Within PBEsol, ScMnIr (Imma) is found to have an electronic DOS in a window of about ±0.2 eV centered on the Fermi energy of 0.685 states/eV per atom and a max. atomic spin moment ms of 2.267 Bohr magnetons.
Within PBEsol, RuGe2 (P4/mmm) (on the lattice of RuSi2) is found to have an electronic DOS in a window of about ±0.2 eV centered on the Fermi energy of 0.310 states/eV per atom, a Voigt–Reuss–Hill shear modulus of 75.49 GPa, an E_Hill of 206.1 GPa, an elastic stiffness coefficient c11 of 417.6 GPa, an elastic stiffness coefficient c12 of 127.9 GPa and an elastic stiffness coefficient c13 of 174.3 GPa.